DFT results

formula, symmetry, functional, g(EF) [per eV per atom]
Ti2TaNb, Cmcm, r2SCAN, 1.24
NbVGeC, "P3̄m1, No. 164", r2SCAN, 0.50
Zr5Mo, P4/mmm, r2SCAN, 1.50
strontium copper germanide Sr₂CuGe₃, "Fmmm, No. 69", r2SCAN, 0.13
chrome carbide, "Cmcm, No. 63", r2SCAN, 0.40
intermetallic HfRuAl₃, "Pm3̄m, No. 221", r2SCAN, 0.38
zirconium aluminum carbide ZrAl₈C₇, "R3̄m, No. 166", r2SCAN, 0.058
Cu6OF11, P1, r2SCAN, 0.060
lanthanum palladium indium silicide La₂Pd₄InSi₃, "P4̄m2, No. 115", r2SCAN, 0.54
calcium manganese nitride Ca₂Mn₂N₃, "C2/m, No. 12", r2SCAN, 0.13
intermetallic ScZrAu, "Pnma, No. 62", r2SCAN, 0.37
bismuth magnesium oxide BiMg₂O₄, "C2/m, No. 12", r2SCAN, 0.18
intermetallic LaYAu₂, "P4/mmm, No. 123", r2SCAN, 0.65
Sn₄TeSe₃, "Pm, No. 6", r2SCAN+rVV10, 0.006
intermetallic Ti₃Mo₃Ga₂, "R32, No. 155", r2SCAN, 0.92
cerium ruthenium phosphide Ce₅Ru₁₉P₁₂, "P6̄2m, No. 189", r2SCAN, 0.55
DyFe4Si2, Pnnm, r2SCAN, 0.42
La4Bi2SbP, P2/m, r2SCAN+rVV10, 0.087
W2N3, Cm, r2SCAN, 0.024
YIrPdSi2, I-4m2, r2SCAN, 0.47
calcium cobalt nickel arsenide CaCoNiAs₂, "I4̄m2, No. 119", r2SCAN, 0.37
Cu₂OSe, "Cmcm, No. 63", r2SCAN, 0.43
intermetallic ScCr₂Pd₉, "P4/mmm, No. 123", r2SCAN, 0.94
Pt3AlSi5, C2/c, r2SCAN, 0.15
barium copper tin antimonide BaCuSnSb, "Cmcm, No. 63", r2SCAN+rVV10, 0.37
strontium palladium silicide Sr₂Pd₃Si, "R3̄m, No. 166", r2SCAN, 0.41
CuAsSe₂, "Cm, No. 8", r2SCAN+rVV10, 0.093
TiV6Al, Amm2, r2SCAN, 0.73
intermetallic Ca₅Pt₂Au₂, "Cmce, No. 64", r2SCAN, 0.47
intermetallic Ca₂Au₃, "Immm, No. 71", r2SCAN, 0.38
yttrium zirconium tantalum nitride Y₃Zr₃TaN₈, "R3̄m, No. 166", r2SCAN, 0.16
Sr2AuIn8, P4/mmm, r2SCAN, 0.48